Computed values

With r2SCAN+rVV10, we obtain for an N atom (bonded to 3 C, and to Ir of the surface) of intact adsorbed NMe3 on Ir(111) slab with a p(2×2) array of O adatoms in threefold fcc positions (¼ monolayer) (adsorption density 0.98 nm⁻²) a bond length d(N-C) of 1.49 Å, a r(N_ads–Ir_surf) of 2.29 Å and a Δz above the uppermost heavy atom of the adsorbate-free surface of 1.2 Å.
Calculations on an N atom (bonded to 2 C and Si, and to Zn of the surface) of intact adsorbed SiMe2(NMe2)2 on a-InGaZnO4 with OH coverage of 6.9 nm⁻² (adsorption density 0.86 nm⁻²) with r2SCAN+rVV10 (remark: one small patch, and a learned potential made the glass; the surface is metastable, as it has a lower form; a bond of the surface opens) yield a bond length d(N-C) of 1.49 Å, a bond length d(N-Si) of 1.82 Å, a r(N_ads–Zn_surf) of 2.13 Å and a Δz above the uppermost heavy atom of the adsorbate-free surface of 0.7 Å.
With r2SCAN+rVV10, we obtain for an N atom (bonded to 2 C, and to Hf of the surface) of intact adsorbed pyridine on pristine (-111) facet of m-HfO2 (adsorption density 0.76 nm⁻²) a bond length d(N-C) of 1.34 Å, a r(N_ads–Hf_surf) of 2.37 Å and a Δz above the uppermost heavy atom of the adsorbate-free surface of 1.0 Å.
Calculations on an N atom (in C4H12N2Ti; bonded to 2 C and Ti) of the adsorbed product of the step Ti(NMe2)3* → Ti(NMe2)2* + NMe2* (earlier: Ti(NMe2)4 dissociates at its bond to NMe2) on clean (0001) surface of ruthenium (adsorption density 0.99 nm⁻²) with r2SCAN+rVV10 (remark: the product may have lower forms) yield a bond length d(N-C) of 1.44 Å, a bond length d(N-Ti) of 1.94 Å and a Δz above the uppermost heavy atom of the adsorbate-free surface of 3.8 Å.